DFT results

| formula | space group | case | functional | remark | result |
|---|---|---|---|---|---|
| amorphous In-Ga-Zn-O (In:Ga:Zn = 4:1:1) | - | Zn atom (bonded to 5 O; to 4 O without the defect; 3.96 Å from the defect) at an O vacancy (charge +2; the missing O was bonded to 3 In; nearest metals In at 2.3 Å, In at 2.5 Å, In at 2.8 Å, In at 3.0 Å and In at 3.1 Å) | r2SCAN meta-GGA | such values missed their lab check; a learned potential made the glass | quadrupole coupling C_Q of ⁶⁷Zn 17.4 MHz; field-gradient asymmetry η 0.60 |
| bromine-modified β-Si$_3$N$_4$(10$\bar{1}$0), obtained from the clean surface by replacing 3.0 N/nm² with 3 Br apiece | - | 1.32 nm^2 surface supercell | rev-vdW-DF2//r²SCAN+rVV10 | a rebuilt layer, which a real surface needn't reach; this coverage is unstable against its neighbours, or a lower structure was missed | shift of the vacuum level from the unmodified surface (against the potential deep in the slab) -0.27 eV |
| zincblende gallium phosphide | - | oxygen-nitrogen pair ($\mathrm{O_{P}}$–$\mathrm{N_{P}}$), charge +1, atom: Ga with 1 N at 1.96 Å and 2 P at 2.34 Å, 2.0 Å from the defect | PBEsol ΔSCF on r²SCAN geometries | such values missed their lab check, which had only other elements; one k-point can split like atoms by about 0.3 eV | core-level Ga 2p binding-energy shift (relative to the perfect crystal) 1.06 eV |
| (101) surface of α-cristobalite SiO$_2$ bearing 2.4 trimethylsiloxy and 2.4 OH groups per square nanometer | - | N atom (in a molecule with no bond to the surface; bonded to 2 C and Zr; one of 3 alike) of intact adsorbed ZrCp(NMe2)3, adsorbed at a surface density of 0.61 × 10¹⁴ per cm² | r²SCAN ΔSCF on r²SCAN+rVV10 geometries | not checked against measurements; one of several forms of this termination | core-level N 1s binding-energy shift (relative to N bonded to 2 C and Zr in gaseous ZrCp(NMe2)3, a mean over 3 such atoms) -0.74 eV; initial-state part of the N 1s shift (relative to N bonded to 2 C and Zr in gaseous ZrCp(NMe2)3, a mean over 3 such atoms) -0.18 eV; final-state (screening) part of the N 1s shift (relative to N bonded to 2 C and Zr in gaseous ZrCp(NMe2)3, a mean over 3 such atoms) -0.56 eV |
| parallel bilayer GaS sliding from the AbbA BccB to the AbbA CaaC configuration | - | under -2% biaxial strain, stacking listed bottom to top, anions in uppercase | DFT-LDA | the same calculation in r2SCAN+rVV10 missed its lab check | width of a shear domain wall (Frenkel-Kontorova model) 4.67 nm |
| amorphous In-Ga-Zn-O (In:Ga:Zn = 1:4:1) | - | Ga atom (bonded to 4 O at 1.83 to 1.89 Å) (the higher in coupling of 2 such), quenched structure 4, no defects | LAK on r²SCAN geometries | such values missed their lab check; a learned potential made the glass | quadrupole coupling C_Q of ⁷¹Ga 16.1 MHz |
| clean (101) facet of anatase-phase TiO$_2$ | - | ordered monolayer of the carboxylic acid C13H23F3O2 (R-COOH → RCOO* + H*, R = 12,12,12-trifluorododecyl, H* on a surface anion) | r²SCAN+rVV10 on rev-vdW-DF2 geometries | not checked against measurements; a small difference, which magnifies errors | reaction energy per added molecule (on going from 2.58 to 3.45 per nm², negative if favourable) -2.3 eV |
| aqueous species La(C$_2$H$_4$NO$_2$)$_2$(H$_2$O)$_5$⁺ | - | capped square antiprismatic, singlet, ligand bound by 2 amine N and 2 carboxyl O; ligand, in any protonation state: glycinate | B3LYP-D4/C-PCM with no outer waters | - | O-H bond length of the most positive H 0.970 Å; zero-point energy 669.3 kJ/mol; coordination number of La 9 |
| aqueous [Ni(C3H4N2)2(OH)(H2O)3]⁺ | - | octahedral, triplet, ligand bound by 2 ring N, protonated at ring N ×2; ligand, in any protonation state: pyrazole | B3LYP-D4/C-PCM with no outer waters | - | O-H bond length of the most positive H 0.971 Å; zero-point energy 608.1 kJ/mol; coordination number of Ni 6 |
| amorphous In-Ga-Zn-O (In:Ga:Zn = 2:3:1) | - | O atom (bonded to 2 In and 1 Ga; to 3 In without the defect; 3.53 Å from the defect) at interstitial H (charge -1; as a hydroxyl; nearest metals Zn at 2.2 Å, In at 2.4 Å, In at 2.6 Å, In at 2.8 Å and Ga at 3.3 Å) | r2SCAN meta-GGA | not checked against measurements; a learned potential made the glass; metals trap two of the electrons, and in HSE06 such forms are almost never as stable as charge +1; without the cell's charged background, about 0.2 eV higher per unit of positive charge; with the core hole its sign may differ | initial-state O 1s binding-energy shift (relative to its element's mean in the defect-free film) -0.68 eV; initial-state O 1s binding-energy shift (relative to the same atom without the defect) -0.77 eV |
| polar orthorhombic (Pca21) ZrO2 with N on 3.12% of the anion sites and Cl on 3.12% of the anion sites | - | stress-free, Zr32O60N2Cl2 cell | DFT-LDA | not checked against measurements | lattice constant a 5.244 Å; lattice constant b 5.051 Å; lattice constant c 5.058 Å |
| amorphous gallium zinc oxide with an atomic Ga:Zn ratio of 1:2 | - | O atom (neighbours Zn at 1.97 Å (which has 4 O), Ga at 1.99 Å (4 O), Zn at 2.02 Å (4 O), Zn at 2.03 Å (4 O); 3.78 Å from the defect) at an O vacancy with one H 4.0 Å away (charge -1; as H on metal; the missing O was bonded to 1 Ga and 2 Zn; the metals nearest to the vacant site are Zn at 1.4 Å, Zn at 1.7 Å, Ga at 2.1 Å, Ga at 3.1 Å and Zn at 3.2 Å) | LAK on r²SCAN geometries | such values missed their lab check; a learned potential made the glass; metals trap two of the electrons, and in HSE06 such forms are almost never as stable as charge +1 | quadrupole coupling C_Q of ¹⁷O 2.02 MHz; field-gradient asymmetry η 0.71 |
| ferroelectric orthorhombic (Pca2_1) Hf$_{0.5}$Zr$_{0.5}$O$_2$(001) sandwiched between short-circuited Si-terminated CoSi$_2$(001) electrodes | - | 8 cation planes thick, ordered alloy, fluorite-type CoSi2 strained to fit the film, abrupt single-domain model, polarization counted from cubic fluorite, with 1/2 O removed for each outermost cation at its top interface, polarized away from the top interface | r²SCAN+rVV10 | not checked against measurements; the electrode is strained by up to 5.1% | out-of-plane polarization in the film's middle as a share of the bulk's 96 % |
| ruthenium (Ru) | P6$_3$/mmc, #194 | random distribution of Nb on the Ru sublattice, 3.1 for every 100 atomic sites of the perfect crystal | DFT (PBEsol) | - | typical distance from Nb to the nearest Nb 3.72 Å; typical distance from Nb to the nearest Ru 2.66 Å; typical distance from Ru to the nearest Ru 2.62 Å |
| pristine (001) facet of m-HfO$_2$ | - | C atom (bonded to H, 2 C and Hf; one of 5 alike) of intact adsorbed HfCp(NMe2)3, adsorbed at a surface density of 0.95 × 10¹⁴ per cm² | r²SCAN+rVV10 | the surface is metastable, as it has a lower form; partly dissociated, with a bond stretched by over 18%; a bond of the surface opens | bond length C-H 1.08 Å; shortest bond length C-C 1.41 Å; longest bond length C-C 1.42 Å; bond length C-Hf 2.55 Å; height above the adsorbate-free surface's top heavy atom 2.6 Å |
| an O vacancy near the interface of GeO2 on Ge(001) | - | 0.6 Å into the amorphous GeO2 from interface 1, total charge 0, reaction: among the atoms of Ge-Ge + NH3, a step that breaks N-H and forms Ge-H | RPBE + transition-state theory with a kT/h prefactor | one path at one site in one model; a more direct path may be much lower; an end point may not be fully relaxed; the path dips below its start; not checked against measurements | log10 of the zero-point-corrected forward rate per second (at 125 °C) 9.9; log10 of the zero-point-corrected forward rate per second (at 400 °C) 11.4 |